DFT results

elementary step CH3C(CH2)CH2* + O* → CH3C(CH)CH2* + OH* on Mo(110); RPBE//rev-vdW-DF2 (remark: not checked against measurements); reaction energy (each species adsorbed separately) 0.74 eV
otherwise H-terminated Si(001)-(2×1), reaction Cl* + H* → HCl(g) (recombinative desorption) at the two atoms of one dimer (Si-Cl and Ge-H), 2.36 nm² supercell; HSE06-D3(BJ)//r²SCAN+rVV10 (remark: not checked against measurements); reaction energy (to the separated products) 2.66 eV
clean (110) facet of W, reaction AlCl3 → AlCl2* + Cl* at a full inhibitor layer of (dimethylamino)trimethylsilane (bound by SiMe3(NMe2) → SiC5H14N* + ½ H2; 2.0 per nm²), surface cell area 1.48 nm²; optB88-vdW//r²SCAN+rVV10 (remark: not checked against measurements; other bonds change too; the inhibitors move aside, over an unknown barrier); reaction energy (from the separated reactants to the adsorbed products) -2.09 eV
dissociation of adsorbed SiCl2 into SiCl* and Cl* on Si-terminated C54 TiSi2(111); optB88-vdW//rev-vdW-DF2 (remark: not checked against measurements); reaction energy (each species adsorbed separately) 0.22 eV
reaction Ru(dmpd)2* → Ru(CH3C(CH)CHC(CH2)CH3)(dmpd)* + H* on Ru(0001), dmpd: 2,4-dimethylpentadienyl; optB88-vdW//rev-vdW-DF2 (remark: this method puts whole depositions too far uphill); reaction energy (each species adsorbed separately) -3.06 eV
reaction Co(Cp)* → Co(cyclo[CCHCHCHCH])* + H* on Co/Si-terminated CoSi(100) precovered with 13.7 Si per nm², supercell area of 1.17 nm²; optB88-vdW//rev-vdW-DF2 (remark: this method puts whole depositions too far uphill; the surface itself rearranges; the layer rearranges into a higher form than its reference, and a lower one may exist); reaction energy (each species adsorbed separately) -0.34 eV
amorphous Si2N2O, reaction Si-O + H2O → Si-OH + H-O of one molecule with one Si-O bond, mean over 3 typical bonds; r²SCAN on r²SCAN+rVV10 geometries (remark: the same calculation in r2SCAN+rVV10 missed its lab check on reaction energies; a learned potential made the glass; at some sites the attacked bond doesn't fully break); reaction energy (from the free gas and the empty glass, negative if favourable) 1.60 eV
amorphous WO3 with 4.1 OH per nm² (a model of tungsten's native oxide), reaction O-H* + hexyne → O-(hexyne·H)* (hexyne = 3-hexyne), 1.46 nm² cell; r²SCAN+rVV10 (remark: not checked against measurements; one patch of a glass that a learned potential made); reaction energy (from the separated reactants to the adsorbed products, with the surface annealed) -1.81 eV
the reaction CH3C(CH3)CH3* → CH3C(CH2)CH3* + H* on Al-terminated RuAl(100); r²SCAN+rVV10//rev-vdW-DF2 (remark: not checked against measurements); reaction energy (each species adsorbed separately) 0.69 eV
reaction cyclo[CH2CH2CH2CHCH2CH2CHCH]* → cod* + H* on Al/Ir-terminated IrAl(110), cod: 1,5-cyclooctadiene; rev-vdW-DF2 (remark: not checked against measurements); reaction energy (each species adsorbed separately) -0.58 eV
*CO2 → *CO + *O on Rh(111) predosed with oxygen to 9.9 atoms nm⁻², supercell area of 1.01 nm²; RPBE//rev-vdW-DF2 (remark: not checked against measurements; the layer rearranges into a higher form than its reference, and a lower one may exist; the search may have missed a lower arrangement of the layer); reaction energy (each species adsorbed separately) 1.97 eV
amorphous HfO2 with 6.7 OH per nm², reaction O-H* + Hf(MeCp)2Me(OMe) → O-Hf(MeCp)2Me* + MeOH (Hf(MeCp)2Me(OMe) = methoxo(methyl)bis(methylcyclopentadienyl)hafnium) at a full inhibitor layer of (dimethylamino)trimethylsilane (bound by SiMe3(NMe2) + H* → SiC3H9* + C2H7N; 2.5 per nm²), 1.19 nm² cell; rev-vdW-DF2//r²SCAN+rVV10 (remark: not checked against measurements; a surface atom is drawn up, over an unknown barrier; one patch of a glass that a learned potential made); reaction energy (from the separated reactants to the adsorbed products) 1.50 eV; reaction energy (from the separated reactants to the separated products) 1.34 eV